{"compound": "Pd3In2Sb", "space_group": "Cmcm", "method": "r2SCAN", "EFG V_zz (In) [×10²¹ V/m²]": -6.78, "η of the EFG at In": 0.95, "magnitude of e²qQ/h at the In site [MHz]": 127, "highest zero-field quadrupole resonance frequency of the In nuclei [MHz]": 19.5, "EFG V_zz (Sb) [×10²¹ V/m²]": -4.21, "η of the EFG at Sb": 0.51}
{"compound": "TiWB", "space_group": "Cmcm", "method": "r2SCAN", "EFG V_zz (B) [×10²¹ V/m²]": 0.09, "η of the EFG at B": 0.36, "magnitude of e²qQ/h at the B site [MHz]": 0.091, "highest zero-field quadrupole resonance frequency of the B nuclei [MHz]": 0.046}
{"compound": "IrPdGe2", "space_group": "P21/m", "method": "r2SCAN", "EFG V_zz (Pd) [×10²¹ V/m²]": -5.13, "η of the EFG at Pd": 0.84, "magnitude of e²qQ/h at the Pd site [MHz]": 81.9, "highest zero-field quadrupole resonance frequency of the Pd nuclei [MHz]": 22.2}
{"compound": "Y3PtAgAuIn3", "space_group": "P-6", "method": "r2SCAN", "EFG V_zz (Y) [×10²¹ V/m²]": 4.36, "η of the EFG at Y": 0.36, "EFG V_zz (Ag) [×10²¹ V/m²]": 6.22, "η of the EFG at Ag": 0.00, "EFG V_zz (In) [×10²¹ V/m²]": -8.11, "η of the EFG at In": 0.35}